According to r2SCAN, ordered SnS0.4Se0.6 (space group I4/mmm) has a volume per atom of 26.1 Å3/atom.
According to r2SCAN+D3(BJ), Au5Si (space group P-62m) (remark: doubtful: it includes the strain energy of another functional's geometry) has a formation enthalpy of 0.13 eV/atom.
At the PBEsol+D3(BJ) level, InGaSTe2 (space group Cc) (biaxially strained by -0.5% in the (001) plane) shows a calculated lowest direct bandgap of 1.232 eV.
At the PBEsol level, HfZrRuN3 (space group P3m1) (remark: without LO-TO splitting) shows a highest Γ-point phonon frequency of 588 cm-1.